DFT results

r2SCAN predicts that ZrO2:Ba (Pca2₁, 6.25% cation-site substitution, 3.12% of O sites vacant for charge balance) ((001)-oriented film, ε = +2% (biaxial), one Zr30Ba2O62 special quasirandom structure, monodomain, x1 along the long cell axis, x3 along P referenced to fluorite) (remark: not checked against measurements) has a piezoelectric constant e33 of -2.88 C/m², a piezoelectric constant e31 of -3.63 C/m², a piezoelectric constant e32 of -4.35 C/m², a piezoelectric constant e15 of -0.82 C/m² and a piezoelectric constant e24 of -0.03 C/m².

r2SCAN predicts that HfO2:Er (Pca2₁, 6.25% cation-site substitution, 1.56% of O sites vacant for charge balance) ((111)-oriented film, ε = 0% (biaxial), one Hf30Er2O63 special quasirandom structure, monodomain, x1 along the long cell axis, x3 along P referenced to fluorite) (remark: not checked against measurements) has a piezoelectric constant e33 of -1.14 C/m², a piezoelectric constant e31 of -1.57 C/m², a piezoelectric constant e32 of -1.35 C/m², a piezoelectric constant e15 of -0.24 C/m² and a piezoelectric constant e24 of 0.60 C/m².

r2SCAN predicts that tin-doped ZrO2 in the polar Pca2_1 phase, Sn on 3.12% of cation sites (stress-free, one Zr31SnO64 SQS, monodomain, 1 = long axis, 3 = polarization direction with fluorite as the nonpolar reference) (remark: not checked against measurements) has a piezoelectric constant e33 of -1.72 C/m², a piezoelectric constant e31 of -2.39 C/m², a piezoelectric constant e32 of -2.07 C/m², a piezoelectric constant e15 of -0.37 C/m² and a piezoelectric constant e24 of 0.67 C/m².

r2SCAN predicts that wurtzite ZnO with 25% Li and 25% Ga on the cation sublattice (stress-free, Zn24Li12Ga12O48 SQS supercell, one configuration, monodomain) (remark: not checked against measurements) has a piezoelectric constant e33 of 1.23 C/m², a piezoelectric constant e31 of -0.51 C/m², a piezoelectric constant e15 of -0.48 C/m² and a clamped-film piezoelectric coefficient e31,f of -1.04 C/m².

LDA gives polar o-ZrO2 (Pca21) with 12.5% Y on the cation sublattice, 3.12% compensating vacancies on the O sublattice and sequential dopant filling of neighboring cation planes normal to the a axis (cell and ions relaxed to zero stress, Zr28Y4O62 cell, single-domain state, 1 along the long axis, 3 along P measured from the fluorite phase) (remark: not checked against measurements; the polar phase is strongly distorted) a piezoelectric constant e33 of -0.68 C/m², a piezoelectric constant e31 of -0.20 C/m², a piezoelectric constant e32 of -0.78 C/m², a piezoelectric constant e15 of 0.09 C/m² and a piezoelectric constant e24 of 0.93 C/m².

PBEsol predicts that wurtzite GaN doped with 41.7% Sc on the cation sites ((0001)-oriented film at 0% biaxial strain, single Ga28Sc20N48 special quasirandom structure, monodomain) (remark: not checked against measurements) has a piezoelectric constant e33 of 1.96 C/m², a piezoelectric constant e31 of -0.56 C/m², a piezoelectric constant e15 of -0.24 C/m² and a clamped-film piezoelectric coefficient e31,f of -1.84 C/m².

r2SCAN gives wurtzite AlN with La on 8.33% of the cation sites ((0001) film at +1% biaxial strain, one quasi-random Al44La4N48 cell, single domain) (remark: not checked against measurements) a piezoelectric constant e33 of 1.65 C/m², a piezoelectric constant e31 of -0.51 C/m², a piezoelectric constant e15 of -0.35 C/m² and a clamped-film piezoelectric coefficient e31,f of -1.05 C/m².

r²SCAN+rVV10 gives silicon-doped Hf0.5Zr0.5O2 in the polar Pca2_1 phase, Si on 3.12% of cation sites (stress-free, one Zr16Hf15SiO64 SQS, monodomain, 1 = long axis, 3 = polarization direction with fluorite as the nonpolar reference) (remark: not checked against measurements) a piezoelectric constant e33 of -1.31 C/m², a piezoelectric constant e31 of -1.54 C/m², a piezoelectric constant e32 of -1.60 C/m², a piezoelectric constant e15 of -0.18 C/m² and a piezoelectric constant e24 of 0.73 C/m².

LDA predicts that ZrO2:Ba (Pca2₁, 3.12% cation-site substitution, 1.56% of O sites vacant for charge balance) ((001)-oriented film, ε = +3% (biaxial), one Zr31BaO63 special quasirandom structure, monodomain, x1 along the long cell axis, x3 along P referenced to fluorite) (remark: not checked against measurements) has a piezoelectric constant e33 of -2.53 C/m², a piezoelectric constant e31 of -3.05 C/m², a piezoelectric constant e32 of -2.45 C/m², a piezoelectric constant e15 of -0.64 C/m² and a piezoelectric constant e24 of 0.43 C/m².

LDA gives polar o-HfO2 (Pca21) with 12.5% Y on the cation sublattice, 3.12% compensating vacancies on the O sublattice and sequential dopant filling of neighboring cation planes normal to the a axis (cell and ions relaxed to zero stress, Hf28Y4O62 cell, single-domain state, 1 along the long axis, 3 along P measured from the fluorite phase) (remark: not checked against measurements) a piezoelectric constant e33 of -1.22 C/m², a piezoelectric constant e31 of -0.23 C/m², a piezoelectric constant e32 of -1.21 C/m², a piezoelectric constant e15 of 0.04 C/m² and a piezoelectric constant e24 of 0.85 C/m².

r2SCAN gives polar orthorhombic (Pca21) ZrO2 with Ga on 6.25% of the cation sites and compensating vacancies on 1.56% of the O sites ((111) film at 0% biaxial strain, one quasi-random Zr30Ga2O63 cell, single domain, axis 1 the long one and 3 along the polarization as counted from fluorite) (remark: not checked against measurements) a piezoelectric constant e33 of -1.21 C/m², a piezoelectric constant e31 of -1.59 C/m², a piezoelectric constant e32 of -1.99 C/m², a piezoelectric constant e15 of -0.26 C/m² and a piezoelectric constant e24 of 0.99 C/m².

r2SCAN gives Hf0.75Zr0.25O2:Al (Pca2₁, 12.5% cation-site substitution, 3.12% of O sites vacant for charge balance) (stress-free, one Hf21Zr7Al4O62 SQS, monodomain, 1 = long axis, 3 = polarization direction with fluorite as the nonpolar reference) (remark: not checked against measurements) a piezoelectric constant e33 of -2.58 C/m², a piezoelectric constant e31 of -2.34 C/m², a piezoelectric constant e32 of -1.26 C/m², a piezoelectric constant e15 of -0.09 C/m² and a piezoelectric constant e24 of 0.58 C/m².